We ran DFT (PBE) on ScTiBiAlO6 (R3) (remark: doubtful: it includes the strain energy of another functional's geometry) and found that its E_mix (ref. Sc₂BiAlO₆ and Ti₂BiAlO₆, both R3) is 13.05 meV/atom.